Computed values

r2SCAN+rVV10 run on monoclinic rubidium thallium platinum selenide RbTlPt₃Se₄ [Cm] finished: mean atomic volume = 25.6 Å^3/atom
DD-RSH-CAM with spin-orbit coupling run on tetragonal Cl1 Cs1 F1 [I4/mmm] finished: calculated VBM–CBM gap = 7.39 eV
r²SCAN run on Rb2C3O3 [P-62m] finished: E_f = -0.99 eV per atom
r2SCAN+rVV10 run on In3ICl2 [C2/m] finished: electron effective mass for density of states calculations = 0.33 m_e, minimum directional electron effective mass = 0.23 m_e, heaviest principal electron mass = 0.47 m_e, CB to CB+1 separation ΔE at the CBM k-point = 0.39 eV, hole density-of-states effective mass = 0.84 m_e, hole effective mass in the lightest direction = 0.21 m_e